r2SCAN meta-GGA predicts that the yttrium gold selenide YAuSe2 (space group No. 46) has a V_zz(Au) of -28.7 ×10²¹ V/m², an Au-site field-gradient asymmetry parameter of 0.64, a magnitude of the Au quadrupole coupling constant of 380 MHz and a highest ν_NQR(Au) of 203 MHz.

r2SCAN meta-GGA gives intermetallic MoNiPdPt (space group No. 99) a V_zz(Pt) of 2.35 ×10²¹ V/m² and a Pt-site field-gradient asymmetry parameter of 0.00.

r2SCAN+rVV10 gives the cobalt iridium niobium selenide Co2IrNb4Se12 (space group No. 12) a V_zz(Ir) of 30.7 ×10²¹ V/m² and an Ir-site field-gradient asymmetry parameter of 0.53.

r2SCAN+rVV10 predicts that the mercury gallium bromide HgGa2Br8 (space group No. 15) has a V_zz(Hg) of -10.1 ×10²¹ V/m², a Hg-site field-gradient asymmetry parameter of 0.01, a magnitude of the Hg quadrupole coupling constant of 94.1 MHz and a highest ν_NQR(Hg) of 47.1 MHz.

r2SCAN meta-GGA predicts that the copper gold germanide Cu6AuGe2 (space group No. 71) has a V_zz(Au) of -14.6 ×10²¹ V/m², an Au-site field-gradient asymmetry parameter of 0.33, a magnitude of the Au quadrupole coupling constant of 194 MHz and a highest ν_NQR(Au) of 98.5 MHz.

r2SCAN meta-GGA gives intermetallic CaAu2Zn9 (space group No. 141) a V_zz(Au) of 13.4 ×10²¹ V/m², an Au-site field-gradient asymmetry parameter of 0.17, a magnitude of the Au quadrupole coupling constant of 178 MHz and a highest ν_NQR(Au) of 89.2 MHz.

r2SCAN meta-GGA gives Cu2AuGa (space group I-4m2) a V_zz(Au) of -1.09 ×10²¹ V/m², an Au-site field-gradient asymmetry parameter of 0.00, a magnitude of the Au quadrupole coupling constant of 14.4 MHz and a highest ν_NQR(Au) of 7.19 MHz.

r2SCAN meta-GGA gives the potassium lithium gold arsenide KLi2Au2As2 (space group No. 166) a V_zz(Au) of 25.0 ×10²¹ V/m².